Simulation summary

- ordered MoGa₀.₇₅Al₄.₂₅ in No. 150, spin-orbit: if heavy: phonons alone in r2SCAN, at 300 K phonon-limited electrical resistivity at 300 K 13.54 μΩ cm, r2SCAN electron mean free path at 300 K, including any spin-orbit correction 19.1 nm
- Sc6C2O2N in P-3m1, spin-orbit: if heavy: phonons alone in r2SCAN, at 300 K phonon-limited electrical resistivity at 300 K 28.85 μΩ cm, r2SCAN electron mean free path at 300 K, including any spin-orbit correction 8.7 nm
- aluminium diboride in No. 191, spin-orbit: if heavy: phonons alone in r2SCAN, at 300 K phonon-limited electrical resistivity at 300 K 3.96 μΩ cm, r2SCAN electron mean free path at 300 K, including any spin-orbit correction 27.3 nm
- magnetite (triiron tetraoxide) in No. 227: phonons alone in PBEsol, with the spins held in order, at 300 K phonon-limited electrical resistivity at 300 K 293.98 μΩ cm, electron mean free path due to electron-phonon scattering at 300 K 1.1 nm [experimental value: resistivity 5000 μΩ cm (magnetite, inverse spinel, 298 K, conductivity, approximate value)]
- Nb₂CAs MAX phase, spin-orbit: if heavy: phonons alone in r2SCAN, at 300 K phonon-limited electrical resistivity at 300 K 18.09 μΩ cm, r2SCAN electron mean free path at 300 K, including any spin-orbit correction 7.3 nm [experimental value: resistivity 130 μΩ cm (211 MAX phase, 300 K)]
- Sc₂TiB₄O in No. 166, spin-orbit: if heavy: phonons alone in r2SCAN, at 300 K phonon-limited electrical resistivity at 300 K 18.21 μΩ cm, r2SCAN electron mean free path at 300 K, including any spin-orbit correction 12.5 nm
- Zr₇N₈ in No. 225, spin-orbit: if heavy: phonons alone in r2SCAN, at 300 K phonon-limited electrical resistivity at 300 K 19.62 μΩ cm, r2SCAN electron mean free path at 300 K, including any spin-orbit correction 6.9 nm
- LaLuTe₂ in No. 166, spin-orbit: if heavy: the Boltzmann equation for a metal (on r2SCAN's electron-phonon coupling, with PBEsol's spin-orbit correction) phonon-limited electrical resistivity at 300 K 39.72 μΩ cm, lowest principal value of ρe-ph at 300 K from r2SCAN with any correction for spin-orbit interaction 38.52 μΩ cm, ratio of worst-direction to best-direction resistivity in r2SCAN, after any SOC correction 1.05, r2SCAN electron mean free path at 300 K, including any spin-orbit correction 4.5 nm, Drude relaxation time at 300 K (r2SCAN, with any spin-orbit correction) 6.2 fs, r2SCAN square-wire resistivity ρ (w = 8 nm, T = 300 K, any SOC correction included) 62.2 μΩ cm
- Zr₂CN in No. 166, spin-orbit: if heavy: phonons alone in r2SCAN, at 300 K phonon-limited electrical resistivity at 300 K 12.76 μΩ cm, r2SCAN electron mean free path at 300 K, including any spin-orbit correction 8.7 nm
- TiNbMn₂Co₄ in No. 123: phonons alone in PBEsol, with the spins held in order, at 300 K phonon-limited electrical resistivity at 300 K 17.24 μΩ cm, electron mean free path due to electron-phonon scattering at 300 K 14.2 nm
- Ti₅Ga₂C₃ in No. 166, spin-orbit: if heavy: phonons alone in r2SCAN, at 300 K phonon-limited electrical resistivity at 300 K 18.41 μΩ cm, r2SCAN electron mean free path at 300 K, including any spin-orbit correction 10.2 nm
- Th₄C₃Sb in No. 166, spin-orbit: if heavy: the Boltzmann equation for a metal (on r2SCAN's electron-phonon coupling, with PBEsol's spin-orbit correction) phonon-limited electrical resistivity at 300 K 51.47 μΩ cm, lowest principal value of ρe-ph at 300 K from r2SCAN with any correction for spin-orbit interaction 35.11 μΩ cm, ratio of worst-direction to best-direction resistivity in r2SCAN, after any SOC correction 21.66, 300 K mean free path of conduction electrons 5.1 nm, Drude relaxation time at 300 K (r2SCAN, with any spin-orbit correction) 10.3 fs, r2SCAN square-wire resistivity ρ (w = 8 nm, T = 300 K, any SOC correction included) 49.3 μΩ cm